Simulation summary

With DD-r2SCANH with spin-orbit coupling, we obtain for BaPbAlTaO6 [F-43m] a calculated band gap of 4.93 eV.
With DFT-HSE06, we obtain for Sr₅Bi₂SnO₁₂ [P2₁/c] a calculated band gap of 2.40 eV.
With TASK, we obtain for BeAl₂SiO₆ [Cmce] a calculated band gap of 8.28 eV.
Calculations on Ag₃CrF₆ [R3̄c] with DFT-r2SCAN yield a calculated band gap of 1.67 eV.
Experimentally, Na2MoO4 (Fd-3m) has an optical gap of 4.57 eV (absorption edge from [F(R)hv]^2 plot, UV-Vis diffuse reflectance). With r2SCAN+rVV10, we obtain for cubic Na₂MoO₄ a calculated band gap of 4.86 eV.
Calculations on NaPr₂RuO₆ [P2₁/c] with DFT-HSE06 (remark: 4f levels left out) yield a calculated band gap of 2.76 eV.
Calculations on Be₆BPO₄N₄ [P4̄2m] with DFT-HSE06 yield a calculated band gap of 5.41 eV.
With DFT-HSE06, we obtain for SrO2 [I4/mmm] a calculated band gap of 4.67 eV.
Calculations on RbSnGeSiP₃ [C2/m] with DFT-HSE06 yield a calculated band gap of 1.78 eV.
With DFT-HSE06, we obtain for MgTeO₃ [P6₃22] a calculated band gap of 4.47 eV.
Calculations on Al₂TeO₆ [P321] with DD-r2SCANH with spin-orbit coupling yield a calculated band gap of 6.65 eV.
Calculations on Ca₉ReO₉ [P4/nmm] with DFT-PBEsol yield a calculated band gap of 0.00 eV.